{"formula": "α-manganese monoarsenide", "case": "(0001) surface plane, top layer half a layer of As, then Mn", "xc": "r2SCAN meta-GGA", "surface energy [J/m2]": 1.19}
{"formula": "FePt2Cu", "sg": "P4/mmm", "case": "(111) surface, ending in FePt2Cu over FePt2Cu", "xc": "r2SCAN meta-GGA", "moment within spheres of topmost atoms (Fe) [μB]": 3.52}
{"formula": "YMgNi4", "sg": "F-43m", "case": "(100) surface, ending in half a plane of Y over 2 Ni", "xc": "r2SCAN meta-GGA", "outer atoms move out from slab middle (Y) [Å]": -0.14}
{"formula": "cubic C1 Rh3 Tm1", "sg": "Pm-3m", "case": "(110) surface plane, top layer half a layer of Rh, then TmRhC", "xc": "r2SCAN meta-GGA", "tensile surface stress averaged over directions [N/m]": 2.1}